First-principles data

[r2SCAN+rVV10] compacted SiO2 glass, reaction Si-O + H2 → Si-H + H-O of one molecule with one Si-O bond, representative scissile bond of 1.63 Å, attacked Si center 4-fold coordinated by O, departing O 2-fold by Si with a bond angle of 131° (remark: the glass is a bond-switching model; a higher saddle may lie on the way): zero-point correction to the transition-state energy (relative to the free gas and the empty glass) = 0.14 eV
[r2SCAN+rVV10] stibnite (diantimony trisulfide), Er-on-Sb substitution, Wyckoff position 4c, coordinated by 5 S at an average distance of 2.70 Å: Bader charge of the Er atom (defect charge +2) = 1.96 e, Bader charge of the Er atom (defect charge 0) = 1.97 e, Bader charge of the Er atom (defect charge -2) = 1.94 e